Within RPBE//rev-vdW-DF2, the reaction 10/3 Al(CH3CH(CH2)CH3)3(g) + RuCl4(g) → RuAl2(s) + 4/3 AlCl3(g) + 10 CH3C(CH2)CH3(g) + 5 H2(g) (remark: this method missed its lab check, putting depositions too far uphill) is found to have an electronic reaction energy of -3.05 eV, a reaction free energy with each gas at 1 bar (200 °C) of -12.75 eV, a reaction free energy with each gas at 1 bar (300 °C) of -14.47 eV and a reaction free energy with each gas at 1 bar (400 °C) of -16.20 eV.

Within r²SCAN+rVV10//rev-vdW-DF2, the reaction Cu(hfac)(cod)(g) + 8 O3(g) + 5/2 H2(g) → Cu(s) + cod(g) + 5 CO2(g) + 8 O2(g) + 6 HF(g) (cod: 1,5-cyclooctadiene, hfac: hexafluoroacetylacetonate) (remark: this method missed its lab check, putting depositions too far uphill) is found to have an electronic reaction energy of -33.21 eV, a reaction free energy with each gas at 1 bar (200 °C) of -39.09 eV, a reaction free energy with each gas at 1 bar (300 °C) of -40.38 eV and a reaction free energy with each gas at 1 bar (400 °C) of -41.64 eV.

Within rev-vdW-DF2, the reaction Pt(MeCp)(CH3)3(g) + 26 O3(g) → Pt(s) + 9 CO2(g) + 26 O2(g) + 8 H2O(g) (remark: this method missed its lab check, putting depositions too far uphill) is found to have an electronic reaction energy of -89.12 eV, a reaction free energy with each gas at 1 bar (200 °C) of -99.44 eV, a reaction free energy with each gas at 1 bar (300 °C) of -101.69 eV and a reaction free energy with each gas at 1 bar (400 °C) of -103.88 eV.

Within RPBE//rev-vdW-DF2, rhodium growth via RhF6(gas) + 3/2 Al(CH3)3(gas) → Rh(solid) + 3/4 Al(CH3)2F(gas) + 3/4 AlF3(gas) + 3 CH3F(gas) (remark: this method missed its lab check, putting depositions too far uphill) is found to have an electronic reaction energy of -9.49 eV, a reaction free energy with each gas at 1 bar (200 °C) of -10.59 eV, a reaction free energy with each gas at 1 bar (300 °C) of -10.84 eV and a reaction free energy with each gas at 1 bar (400 °C) of -11.07 eV.

the reaction Ru(CH2CHCHCH2)(PhEt)(g) + 8 N2O(g) → Ru(s) + PhEt(g) + 4 CO2(g) + 3 H2(g) + 8 N2(g) (PhEt: ethylbenzene) was studied in RPBE//rev-vdW-DF2 (remark: this method missed its lab check, putting depositions too far uphill), where its electronic reaction energy equals -20.11 eV, its reaction free energy with each gas at 1 bar (200 °C) equals -25.71 eV, its reaction free energy with each gas at 1 bar (300 °C) equals -26.69 eV and its reaction free energy with each gas at 1 bar (400 °C) equals -27.70 eV.

the reaction Ru(CO)5(g) + 3/2 AlH(CH3)2(g) → RuAl(s) + 1/2 Al(CH3)3(g) + 5 CO(g) + 3/2 CH4(g) was studied in RPBE//rev-vdW-DF2 (remark: this method missed its lab check, putting depositions too far uphill), where its electronic reaction energy equals 0.24 eV, its reaction free energy with each gas at 1 bar (200 °C) equals -2.50 eV, its reaction free energy with each gas at 1 bar (300 °C) equals -3.05 eV and its reaction free energy with each gas at 1 bar (400 °C) equals -3.58 eV.

the reaction CoCp2(g) + 2 SiH3CH3(g) → CoSi2(s) + 6 C2H2(g) + 5 H2(g) was studied in rev-vdW-DF2 (remark: this method missed its lab check, putting depositions too far uphill), where its electronic reaction energy equals 12.37 eV, its reaction free energy with each gas at 1 bar (200 °C) equals 6.13 eV, its reaction free energy with each gas at 1 bar (300 °C) equals 5.03 eV and its reaction free energy with each gas at 1 bar (400 °C) equals 3.90 eV.

the reaction Ir(hfac)(CO)2(g) + 15/4 O2(g) → Ir(s) + 3 CF2O(g) + 4 CO2(g) + 1/2 H2O(g) (hfac: hexafluoroacetylacetonate) was studied in optB88-vdW//rev-vdW-DF2 (remark: this method missed its lab check, putting depositions too far uphill), where its electronic reaction energy equals -15.97 eV, its reaction free energy with each gas at 1 bar (200 °C) equals -17.94 eV, its reaction free energy with each gas at 1 bar (300 °C) equals -18.34 eV and its reaction free energy with each gas at 1 bar (400 °C) equals -18.74 eV.

the reaction 2 Ni(CH2CHCH2)Cp(g) + 31 Al(CH3)2Cl(g) → Ni2Al3(s) + 25/2 AlCp(g) + 31/2 Al(CH3)Cl2(g) + 97/2 H2(g) was studied in RPBE//rev-vdW-DF2 (remark: this method missed its lab check, putting depositions too far uphill), where its electronic reaction energy equals 36.26 eV, its reaction free energy with each gas at 1 bar (200 °C) equals 10.03 eV, its reaction free energy with each gas at 1 bar (300 °C) equals 6.19 eV and its reaction free energy with each gas at 1 bar (400 °C) equals 2.26 eV.

the reaction 2 Ni(iPr-dad)2(g) + 1/2 Si2Cl6(g) → Ni2Si(s) + 4 CH3CN(g) + 6 C2H4(g) + 4 C2H2(g) + 4 HCN(g) + 13/2 H2(g) + 3 HCl(g) (iPr-dad: 1,4-diisopropyl-1,4-diazabutadiene) was studied in optB88-vdW//rev-vdW-DF2 (remark: this method missed its lab check, putting depositions too far uphill), where its electronic reaction energy equals 27.25 eV, its reaction free energy with each gas at 1 bar (200 °C) equals 5.26 eV, its reaction free energy with each gas at 1 bar (300 °C) equals 1.36 eV and its reaction free energy with each gas at 1 bar (400 °C) equals -2.54 eV.

Within rev-vdW-DF2, the reaction 4 Ti(CH3)Cl3(g) + NH3(g) → TiN(s) + 3 TiCl4(g) + CH3(g) + 3 CH4(g) (remark: this method missed its lab check, putting depositions too far uphill) is found to have an electronic reaction energy of -3.19 eV, a reaction free energy with each gas at 1 bar (200 °C) of -3.90 eV, a reaction free energy with each gas at 1 bar (300 °C) of -4.03 eV and a reaction free energy with each gas at 1 bar (400 °C) of -4.15 eV.

the reaction MoF5(g) + 5/4 N2H4(g) → MoN(cr) + 3/4 N2(g) + 5 HF(g) was studied in RPBE//rev-vdW-DF2 (remark: this method missed its lab check, putting depositions too far uphill), where its electronic reaction energy equals -0.28 eV, its reaction free energy with each gas at 1 bar (200 °C) equals -2.57 eV, its reaction free energy with each gas at 1 bar (300 °C) equals -2.99 eV and its reaction free energy with each gas at 1 bar (400 °C) equals -3.41 eV.

the reaction 4 TiCpCl3(g) + 30 H2(g) → Ti(s) + 3 TiCl4(g) + 20 CH4(g) was studied in optB88-vdW//rev-vdW-DF2 (remark: this method missed its lab check, putting depositions too far uphill), where its electronic reaction energy equals -18.78 eV, its reaction free energy with each gas at 1 bar (200 °C) equals -9.14 eV, its reaction free energy with each gas at 1 bar (300 °C) equals -8.05 eV and its reaction free energy with each gas at 1 bar (400 °C) equals -6.86 eV.

the reaction 3 WOF4(g) + 3/2 CH3CH2I(g) → W(s) + 2 WF6(g) + 3 CO(g) + 3 H2(g) + 3/2 HI(g) was studied in optB88-vdW//rev-vdW-DF2 (remark: this method missed its lab check, putting depositions too far uphill), where its electronic reaction energy equals 7.15 eV, its reaction free energy with each gas at 1 bar (200 °C) equals 3.31 eV, its reaction free energy with each gas at 1 bar (300 °C) equals 2.68 eV and its reaction free energy with each gas at 1 bar (400 °C) equals 2.06 eV.

Within r²SCAN+rVV10//rev-vdW-DF2, the reaction Mo2N(s) + MoO2Br2(g) → MoBr2(s) + MoO2(s) + MoN(s) (remark: this method missed its lab check, putting depositions too far uphill) is found to have an electronic reaction energy of -3.03 eV, a reaction free energy with each gas at 1 bar (200 °C) of -1.77 eV, a reaction free energy with each gas at 1 bar (300 °C) of -1.52 eV and a reaction free energy with each gas at 1 bar (400 °C) of -1.27 eV.

the deposition of MoSi2(s) from MoF6(g) and 21/2 SiH2Cl2(g) releasing 3/2 SiF4(g), 7 SiHCl3(g) and 7 H2(g) was studied in RPBE//rev-vdW-DF2 (remark: this method missed its lab check, putting depositions too far uphill), where its electronic reaction energy equals -7.24 eV, its reaction free energy with each gas at 1 bar (200 °C) equals -8.93 eV, its reaction free energy with each gas at 1 bar (300 °C) equals -9.22 eV and its reaction free energy with each gas at 1 bar (400 °C) equals -9.54 eV.